When Al2S3 (C2/m) (-3% biaxial strain in the (001) plane, other dimensions held) is calculated with r2SCAN+D3(BJ), the minimum optical phonon frequency ω_min at the Γ point (imaginary modes negative) is 59.95 cm⁻¹.
We ran PET-MAD-S 1.6 (machine-learned potential) on Ga2Al2N3As (P3m1) (at 20 GPa) and found that its minimum optical phonon frequency ω_min at the Γ point (imaginary modes negative) is 70.01 cm⁻¹.
We ran GGA-PBEsol on ordered MgScMo0.5W0.5O4 (C2/m) (-0.75% uniaxial strain parallel to [010]) (remark: not the ground state) and found that its minimum optical phonon frequency ω_min at the Γ point (imaginary modes negative) is -366.5 cm⁻¹.
When InGaPBi (P3m1) is calculated with PET-OMAD-S (machine-learned potential), the minimum optical phonon frequency ω_min at the Γ point (imaginary modes negative) is 32.06 cm⁻¹.
We ran PET-OMAD-S+D3(BJ) (machine-learned potential) on BeHg4Te5 (I-4) and found that its minimum optical phonon frequency ω_min at the Γ point (imaginary modes negative) is 23.91 cm⁻¹.
When Hf4N4At3Br (Fmm2) is calculated with rVV10, the minimum optical phonon frequency ω_min at the Γ point (imaginary modes negative) is 34.46 cm⁻¹.
When ZnPd2Cu (Fm-3m) (-1.6% biaxial strain in the (110) plane) is calculated with CHGNet 0.3.0 (machine-learned potential), the minimum optical phonon frequency ω_min at the Γ point (imaginary modes negative) is 94.49 cm⁻¹.
We ran PET-OMat-S (machine-learned potential) on CoIn2 (P4/mmm) and found that its minimum optical phonon frequency ω_min at the Γ point (imaginary modes negative) is 72.98 cm⁻¹.
We ran MACE-MPA-0 (machine-learned potential) on δ-Al3Ni2 (-3% uniaxial strain parallel to [11-20]) and found that its minimum optical phonon frequency ω_min at the Γ point (imaginary modes negative) is 181.8 cm⁻¹.
We ran HSE06 hybrid DFT on strontium thioaluminate (SrAl2S4) (I422) (-1.6% biaxial strain parallel to (110)) and found that its minimum optical phonon frequency ω_min at the Γ point (imaginary modes negative) is 61.48 cm⁻¹.
When WRuCoPt (Pmmm) (using the WRuCoNi cell parameters) is calculated with GGA-PBEsol, the minimum optical phonon frequency ω_min at the Γ point (imaginary modes negative) is 110.4 cm⁻¹.
When InAlO3 (P63/mmc) (at 3 GPa) is calculated with SevenNet-l3i5 (machine-learned potential), the minimum optical phonon frequency ω_min at the Γ point (imaginary modes negative) is 91.67 cm⁻¹.
When CaLa2Te3 (P-3m1) (strained +3.6% in shear between [0001] and [1-100]) is calculated with GGA-PBEsol, the minimum optical phonon frequency ω_min at the Γ point (imaginary modes negative) is 69.73 cm⁻¹.
When Ti2Ge2O7 (C2/m) is calculated with MACE-MPA-0 (machine-learned potential) (remark: doubtful: it relaxed to a cell whose proportions differ from the given one's by over 8%), the minimum optical phonon frequency ω_min at the Γ point (imaginary modes negative) is -80.47 cm⁻¹.
When LaCuOTe (P4/nmm) (on the lattice of AcCuOTe) is calculated with vdW-DF2 (remark: doubtful: the cell isn't fully relaxed), the minimum optical phonon frequency ω_min at the Γ point (imaginary modes negative) is -49.00 cm⁻¹.
We ran GGA-PBEsol on Zr2PdBi3 (P-4m2) (using the Zr2PdSb3 cell parameters) and found that its minimum optical phonon frequency ω_min at the Γ point (imaginary modes negative) is 58.68 cm⁻¹.
When Cd5MgSTe5 (P3m1) is calculated with GGA-PBEsol, the minimum optical phonon frequency ω_min at the Γ point (imaginary modes negative) is 18.02 cm⁻¹.
When MoSi2-type Au2Al (I4/mmm) (+0.5% biaxial strain parallel to (001)) is calculated with HSE12, the minimum optical phonon frequency ω_min at the Γ point (imaginary modes negative) is 88.70 cm⁻¹.
When LaInS2 (Pmma) is calculated with HSE06 hybrid DFT, the minimum optical phonon frequency ω_min at the Γ point (imaginary modes negative) is -89.65 cm⁻¹.
When gadolinium scandium oxide (GdScO3) (Pnma) (uniaxial [100] strain of +3%, laterally clamped) is calculated with r2SCAN meta-GGA, the minimum optical phonon frequency ω_min at the Γ point (imaginary modes negative) is 79.49 cm⁻¹.
We ran r2SCAN+D3(BJ) on ordered In2Se2.5S0.5 (Cm) (+2.4% uniaxial strain parallel to [010]) and found that its minimum optical phonon frequency ω_min at the Γ point (imaginary modes negative) is -25.10 cm⁻¹.
When FeRhNi (I4mm) is calculated with GGA-PBEsol, the minimum optical phonon frequency ω_min at the Γ point (imaginary modes negative) is 156.8 cm⁻¹.
We ran PET-MAD-S 1.6+D3(BJ) (machine-learned potential) on SrN3I (P21/m) and found that its minimum optical phonon frequency ω_min at the Γ point (imaginary modes negative) is 55.00 cm⁻¹.
When barium silicofluoride (BaSiF6) (Fm-3m) is calculated with vdW-DF-cx, the minimum optical phonon frequency ω_min at the Γ point (imaginary modes negative) is -61.10 cm⁻¹.